Q: What does HSE give for tetragonal Mg3BeN2O (space group P4/mmm, #123)?
A: The elastic constant C33 is 341.0 GPa, the elastic constant C44 is 45.33 GPa, the Poisson's ratio (Hill average) is 0.269, the longitudinal speed of sound in a polycrystal is 9.007 km/s, the transverse speed of sound in a polycrystal is 5.066 km/s and the elastic Debye temperature is 774.1 K.

Task: estimate the r²SCAN result for trigonal Co2Ga2Sn (space group P-3m1, #164).
Answer: elastic constant C33 293.9 GPa, elastic constant C44 53.23 GPa, Poisson's ratio (Hill average) 0.305, longitudinal speed of sound in a polycrystal 5.231 km/s, transverse speed of sound in a polycrystal 2.768 km/s and elastic Debye temperature 375.5 K

Task: estimate the GGA-PBEsol result for tetragonal Cs4RbAuO2Se (space group P4/mmm, #123).
Answer: elastic constant C33 54.96 GPa, elastic constant C44 5.59 GPa, Poisson's ratio (Hill average) 0.326, longitudinal speed of sound in a polycrystal 2.637 km/s, transverse speed of sound in a polycrystal 1.341 km/s and elastic Debye temperature 136.3 K

Q: What does GGA-PBEsol give for MgAg2Sn (space group P4/mmm)?
A: The elastic constant C33 is 110.2 GPa, the elastic constant C44 is 22.76 GPa, the Poisson's ratio (Hill average) is 0.366, the longitudinal speed of sound in a polycrystal is 3.762 km/s, the transverse speed of sound in a polycrystal is 1.730 km/s and the elastic Debye temperature is 217.9 K.

Task: estimate the GGA-PBEsol result for tetragonal La2Ru3CoAl4 (space group P-4m2, #115).
Answer: elastic constant C33 158.6 GPa, elastic constant C44 9.33 GPa, Poisson's ratio (Hill average) 0.394, longitudinal speed of sound in a polycrystal 4.565 km/s, transverse speed of sound in a polycrystal 1.906 km/s and elastic Debye temperature 243.7 K

Task: estimate the GGA-PBEsol result for tetragonal ordered Mg0.2Cd0.8S0.2Te0.8 (space group I-4m2, #119) (in the MgHg4STe4 lattice).
Answer: elastic constant C33 49.75 GPa, elastic constant C44 19.16 GPa, Poisson's ratio (Hill average) 0.345, longitudinal speed of sound in a polycrystal 3.382 km/s, transverse speed of sound in a polycrystal 1.644 km/s and elastic Debye temperature 172.5 K

Q: What does GGA-PBEsol give for Ba2SnTe3 (space group P-3m1)?
A: The elastic constant C33 is 53.07 GPa, the elastic constant C44 is 31.39 GPa, the Poisson's ratio (Hill average) is 0.277, the longitudinal speed of sound in a polycrystal is 3.298 km/s, the transverse speed of sound in a polycrystal is 1.832 km/s and the elastic Debye temperature is 180.2 K.

Q: What does GGA-PBEsol give for tetragonal ZnGa2GeN4 (space group I-42m, #121)?
A: The elastic constant C33 is 264.9 GPa, the elastic constant C44 is 148.6 GPa, the Poisson's ratio (Hill average) is 0.267, the longitudinal speed of sound in a polycrystal is 7.271 km/s, the transverse speed of sound in a polycrystal is 4.102 km/s and the elastic Debye temperature is 604.9 K.

Q: What does r²SCAN give for tetragonal RbLiZnTe2 (space group I-4m2, #119)?
A: The elastic constant C33 is 36.31 GPa, the elastic constant C44 is 10.56 GPa, the Poisson's ratio (Hill average) is 0.254, the longitudinal speed of sound in a polycrystal is 2.982 km/s, the transverse speed of sound in a polycrystal is 1.712 km/s and the elastic Debye temperature is 182.5 K.

Q: What does GGA-PBEsol give for Ba5Ga (space group P4/mmm)?
A: The elastic constant C33 is 14.80 GPa, the elastic constant C44 is 8.95 GPa, the Poisson's ratio (Hill average) is 0.228, the longitudinal speed of sound in a polycrystal is 2.201 km/s, the transverse speed of sound in a polycrystal is 1.307 km/s and the elastic Debye temperature is 118.1 K.

Q: What does SG4 give for tetragonal Hf2FeIn (space group P4/mmm, #123)?
A: The elastic constant C33 is 167.8 GPa, the elastic constant C44 is 13.67 GPa, the Poisson's ratio (Hill average) is 0.384, the longitudinal speed of sound in a polycrystal is 3.753 km/s, the transverse speed of sound in a polycrystal is 1.628 km/s and the elastic Debye temperature is 208.7 K.

Task: estimate the r²SCAN result for tetragonal Cu8Ga (space group I4/mmm, #139).
Answer: elastic constant C33 189.1 GPa, elastic constant C44 82.69 GPa, Poisson's ratio (Hill average) 0.356, longitudinal speed of sound in a polycrystal 4.959 km/s, transverse speed of sound in a polycrystal 2.341 km/s and elastic Debye temperature 345.0 K

Q: What does GGA-PBEsol give for trigonal CoPd3Sn4 (space group P-3m1, #164) (in the CoCu3Sn4 lattice)?
A: The elastic constant C33 is 348.0 GPa, the elastic constant C44 is 83.09 GPa, the Poisson's ratio (Hill average) is 0.370, the longitudinal speed of sound in a polycrystal is 4.910 km/s, the transverse speed of sound in a polycrystal is 2.227 km/s and the elastic Debye temperature is 286.7 K.

Task: estimate the HSE result for tetragonal Au5NiSb (space group P4/mmm, #123) (in the Au5NiAs lattice).
Answer: elastic constant C33 175.6 GPa, elastic constant C44 49.40 GPa, Poisson's ratio (Hill average) 0.425 and longitudinal speed of sound in a polycrystal 3.395 km/s

Q: What does GGA-PBEsol give for tetragonal Rh5Zn4Al (space group P4/mmm, #123)?
A: The elastic constant C33 is 284.5 GPa, the elastic constant C44 is 119.9 GPa, the Poisson's ratio (Hill average) is 0.301, the longitudinal speed of sound in a polycrystal is 5.671 km/s, the transverse speed of sound in a polycrystal is 3.023 km/s and the elastic Debye temperature is 426.4 K.

Q: What does r²SCAN give for Pt4GeTe5 (space group R-3m)?
A: The elastic constant C33 is 135.7 GPa, the elastic constant C44 is 70.85 GPa, the Poisson's ratio (Hill average) is 0.318, the longitudinal speed of sound in a polycrystal is 3.814 km/s, the transverse speed of sound in a polycrystal is 1.969 km/s and the elastic Debye temperature is 234.1 K.

Task: estimate the GGA-PBEsol result for tetragonal RhIn2 (space group I4/mcm, #140).
Answer: elastic constant C33 159.8 GPa, elastic constant C44 46.73 GPa, Poisson's ratio (Hill average) 0.314, longitudinal speed of sound in a polycrystal 3.981 km/s, transverse speed of sound in a polycrystal 2.073 km/s and elastic Debye temperature 256.5 K

Task: estimate the PBEsol+D3 result for tetragonal ordered Mg0.5Hg0.5SnP2 (space group I-4, #82).
Answer: elastic constant C33 95.58 GPa, elastic constant C44 39.73 GPa, Poisson's ratio (Hill average) 0.323, longitudinal speed of sound in a polycrystal 4.718 km/s, transverse speed of sound in a polycrystal 2.413 km/s and elastic Debye temperature 277.1 K

Q: What does r²SCAN give for rhombohedral TlGaF6 (space group R-3, #148) (in the InGaF6 lattice)?
A: The elastic constant C33 is 88.89 GPa, the elastic constant C44 is 48.60 GPa, the longitudinal speed of sound in a polycrystal is 3.512 km/s, the transverse speed of sound in a polycrystal is 2.033 km/s and the elastic Debye temperature is 286.3 K.

Task: estimate the r2SCAN+rVV10 result for trigonal FeGe2C6P6 (space group P-3, #147) (in the FePb2C6P6 lattice).
Answer: elastic constant C33 7.15 GPa, elastic constant C44 9.06 GPa and Poisson's ratio (Hill average) -0.400

Q: What does r²SCAN give for tetragonal Zr2PtCo3Si4 (space group P-4m2, #115)?
A: The elastic constant C33 is 325.6 GPa, the elastic constant C44 is 98.26 GPa, the Poisson's ratio (Hill average) is 0.301, the longitudinal speed of sound in a polycrystal is 6.364 km/s, the transverse speed of sound in a polycrystal is 3.396 km/s and the elastic Debye temperature is 469.8 K.

Task: estimate the HSE result for Ga3Al3P4As2 (space group P3m1).
Answer: elastic constant C33 171.2 GPa, elastic constant C44 45.03 GPa, Poisson's ratio (Hill average) 0.247, Vickers hardness (empirical estimate) 7.699 GPa, longitudinal speed of sound in a polycrystal 6.427 km/s and transverse speed of sound in a polycrystal 3.727 km/s

Q: What does LDA give for tetragonal K2GaH5 (space group P4/mmm, #123)?
A: The elastic constant C33 is 76.85 GPa, the elastic constant C44 is 21.19 GPa, the Poisson's ratio (Hill average) is 0.211, the longitudinal speed of sound in a polycrystal is 4.668 km/s, the transverse speed of sound in a polycrystal is 2.824 km/s and the elastic Debye temperature is 385.6 K.

Task: estimate the r²SCAN result for hexagonal Sc4GaC2Bi (space group P-6m2, #187) (in the Sc4GaC2Sb lattice).
Answer: elastic constant C33 199.9 GPa, elastic constant C44 56.86 GPa, Poisson's ratio (Hill average) 0.243, longitudinal speed of sound in a polycrystal 5.841 km/s, transverse speed of sound in a polycrystal 3.401 km/s and elastic Debye temperature 432.0 K